When the removal of one surface atom as Rh(g) on H/Rh(100) with 0.9 H atoms nm⁻² adsorbed on the originally clean surface (surface area of 1.15 nm² per cell) is calculated with r²SCAN+rVV10 (remark: not checked against measurements; an upper bound; its electronic state is in doubt), the energy of removal at the most favourable site found, using surface ligands where any are needed is 6.45 eV.
We ran r²SCAN+rVV10 on the removal of one surface atom as H2O(g) on HF-adsorbed anatase TiO₂(001) (5.5 HF/nm², initially bare) (surface area of 1.28 nm² per cell) (remark: not checked against measurements; a rebuilt layer, which a real surface needn't reach; an upper bound; the starting surface has a lower form) and found that its energy of removal at the most favourable site found, using surface ligands where any are needed is 1.12 eV.
We ran HSE06//r²SCAN+rVV10 on the removal of one surface atom as ZrF4(g) on hydroxylated monoclinic ZrO2(001), with 7.5 bridging OH per nm², after adsorbing 3.7 HF per nm² (1.07 nm² cell) (remark: not checked against measurements; an upper bound) and found that its energy of removal at the most favourable site found, using surface ligands where any are needed is 4.72 eV.
When the removal of one surface atom as CO2(g) on diamond(111), with one H on each top C atom, after adsorbing 9.1 O per nm² (surface area of 0.88 nm² per cell) is calculated with HSE06//r²SCAN+rVV10 (remark: not checked against measurements; an upper bound), the energy of removal at the most favourable site found, using surface ligands where any are needed is 4.02 eV.
We ran r²SCAN+rVV10 on the removal of one surface atom as Co(g) on initially bare CoSi2(111), ending in a Si-Co-Si trilayer, after adsorbing 16.4 Br per nm² (1.10 nm² cell) (remark: not checked against measurements; a rebuilt layer, which a real surface needn't reach; an upper bound; r2SCAN+rVV10's magnetism here may be an artefact) and found that its energy of removal at the most favourable site found, using surface ligands where any are needed is 5.59 eV.
We ran RPBE//r²SCAN+rVV10 on the removal of one surface atom as Ag(g) on initially bare Ag(111), after adsorbing 4.6 Br per nm² (0.86 nm² cell) (remark: not checked against measurements; an upper bound) and found that its energy of removal at the most favourable site found, using surface ligands where any are needed is 2.20 eV.
We ran rev-vdW-DF2//r²SCAN+rVV10 on the removal of one surface atom as H2O(g) on initially bare Cu2O(111), after adsorbing 9.7 HBr per nm² (1.24 nm² cell) (remark: not checked against measurements; a rebuilt layer, which a real surface needn't reach; an upper bound) and found that its energy of removal at the most favourable site found, using surface ligands where any are needed is 0.74 eV.
When the removal of one surface atom as NH3(g) on ZrN(100) surface carrying 28.6 adsorbed hydrogen atoms per nm², with no adsorbates beforehand (surface area of 0.84 nm² per cell) is calculated with rev-vdW-DF2//r²SCAN+rVV10 (remark: not checked against measurements; a rebuilt layer, which a real surface needn't reach; an upper bound), the energy of removal at the most favourable site found, using surface ligands where any are needed is 1.96 eV.
We ran HSE06//r²SCAN+rVV10 on the removal of one surface atom as InCl3(g) on initially bare In0.5Ga0.5As(110), after adsorbing 16.5 Cl per nm² (1.46 nm² cell) (remark: not checked against measurements; a rebuilt layer, which a real surface needn't reach; an upper bound; the alloy is an ordered stand-in) and found that its energy of removal at the most favourable site found, using surface ligands where any are needed is 0.93 eV.
We ran r²SCAN+rVV10 on the removal of one surface atom as TaCl3(g) on Cl/Ta(110) with 4.3 Cl atoms nm⁻² adsorbed on the originally clean surface (surface area of 0.92 nm² per cell) (remark: not checked against measurements; an upper bound) and found that its energy of removal at the most favourable site found, using surface ligands where any are needed is 9.82 eV.
When the removal of one surface atom as AuCl(g) on Cl/Au(100) with 0.7 Cl atoms nm⁻² adsorbed on the originally clean surface (surface area of 1.34 nm² per cell) is calculated with r²SCAN+rVV10 (remark: not checked against measurements; an upper bound), the energy of removal at the most favourable site found, using surface ligands where any are needed is 3.99 eV.
When the removal of one surface atom as SrCl2(g) on initially bare tetragonal SrTiO3(001), SrO-ended, after adsorbing 9.9 HCl per nm² (1.21 nm² cell) is calculated with RPBE//r²SCAN+rVV10 (remark: not checked against measurements; a rebuilt layer, which a real surface needn't reach; an upper bound), the energy of removal at the most favourable site found, using surface ligands where any are needed is 2.70 eV.